First-principles data

ZnTe, Pt-on-Zn substitution (Pt<sub>Zn</sub>), 1 of 16 replaced by DFT (LDA) (remark: doubtful: it includes the strain energy of another functional's geometry) -> substitutional energy 1.8 eV
zinc-blende ZnS (space group F-43m), Mo substituting for Zn, 1 in 16 by PET-OMat-S+D3(BJ) (machine-learned potential) -> substitutional energy 3.1 eV
Cs5F4Cl (space group C2/m), (100) surface, 12.5 Å film by hybrid DFT (HSE06) -> calculated energy gap 4.9 eV
Mg3Zn4Se7 (space group R3m), Bi substituting for Se (site 7 of 7), 1 in 21 by DFT (r2SCAN) (remark: doubtful) -> calculated maximum bandgap in the neighbourhood of the Fermi energy 0.489 eV
SrCu3O4 (space group Pm-3n), neutral F interstitial, 32-atom cell by DFT (PBEsol) -> DOS within ~0.4 eV of E<sub>F</sub> 0.430 states/eV per atom
ordered Al<sub>0.125</sub>In<sub>0.875</sub> (space group P-6m2) by DFT (PBEsol) -> mass density 6.993 g/cm3, ⟨d<sub>NN</sub>⟩ 3.231 angstrom, length of lattice vector a 6.517 angstrom, c-axis length 5.363 angstrom, average distance d<sub>avg</sub> from Al to the 12 nearest atoms 3.256 angstrom, average distance d<sub>avg</sub> from In to the 12 nearest atoms 3.269 angstrom
(110) RuFeRhGa surface (space group F-43m), film 6.3 angstroms in thickness by WC -> vacuum work function 4.7 eV
Ta<sub>2</sub>Si (space group Pnma) by r²SCAN+SOC -> average volume per atom 16 A^3/atom
Sn2Ge9Si5 (space group Cm), Ga substituting for Ge (site 2 of 9), 1 in 27 by GFN1-xTB (tight binding) -> DOS within ~0.4 eV of E<sub>F</sub> 0.128 states/eV per atom
L12 Ag<sub>3</sub>In, Gd-on-Ag substitution (Gd<sub>Ag</sub>), 1 of 24 replaced by DFT (PBEsol) -> DOS within ~0.4 eV of E<sub>F</sub> 0.364 states/eV per atom, spin polarization near the Fermi level -12.04 %, total spin moment per cell 7.227 μ_B, maximum local spin moment 7.035 μ_B
ordered In<sub>0.25</sub>Al<sub>0.75</sub>P<sub>0.5</sub>Sb<sub>0.5</sub> (space group Cmm2), neutral antisite Al on the In sublattice (Al<sub>In</sub>), 32-site supercell, all Δμ = 0 relative to the elemental phases by DFT (r2SCAN) -> defect formation energy -0.4 eV
CaBiBS<sub>4</sub> (space group C2/m) by rVV10 -> harmonic average of the effective mass of holes over crystal directions 0.626 m_0
HfCrAl<sub>4</sub> (space group Pmma) by DFT (PBEsol) -> ΔE<sub>f</sub> -0.1 eV/atom
Na2ZnGeO4 (space group Pc), neutral Na vacancy (site 2 of 2), 32-atom cell by hybrid DFT (HSE06) -> calculated maximum bandgap in the neighbourhood of the Fermi energy 4.114 eV, calculated occupied-unoccupied gap 0.241 eV, total spin moment per cell 1 μ_B, maximum local spin moment 0.213 μ_B
PtPd3Se8 (space group C2/m), sheet, 2 layers by r²SCAN+D3(BJ) -> ⟨d<sub>NN</sub>⟩ 2.502 angstrom, vertical distance between the top and bottom atoms 7.729 angstrom, average layer-to-layer distance 5.084 angstrom
(100) YNbSi surface (space group P4/nmm), film 5.9 angstroms in thickness by DFT (r2SCAN) -> vacuum work function 3.7 eV